Q: What does LDA give for the (11-20) surface plane of wurtzite MgTe (#186) (thickness t = 11.5 Å)?
A: The CBM depth below vacuum is 3.61 eV.

Task: estimate the LDA result for the (110) surface plane of cubic NaLiSe (#216) (thickness t = 13.8 Å) (remark: doubtful: the cells may differ in a second way, such as a distortion that only some of them made, so their differences needn't come from the stated change).
Answer: CBM depth below vacuum 2.18 eV

Q: What does SCAN give for the (001) surface plane of NaCl-type BaO (thickness t = 11.0 Å)?
A: The CBM depth below vacuum is 0.72 eV.
When BaO (Fm-3m) is measured, the electron affinity is 1 eV.

Q: What does PBE give for the (010) surface plane of monoclinic SnPbSTe (#8) (thickness t = 6.6 Å)?
A: The CBM depth below vacuum is 3.98 eV.